Calculated properties

With r²SCAN+rVV10, we obtain for an F atom (bonded to 2 Ga of the surface; one of 3 alike) of reacted NF3 (split into NO (with O from the slab, with no bond to the surface) and 3 × F (on Ga)) on clean β-Ga$_{2}$O$_{3}$(010) surface (coverage 0.73 per nm²) (remark: the surface is metastable, as it has a lower form; other products may be lower) a shortest adsorbate–surface F–Ga distance of 1.85 angstrom, a F-Ga bond length to surface (max) of 2.18 angstrom and a perpendicular height above the outermost heavy atom of the adsorbate-free substrate of 0.0 angstrom.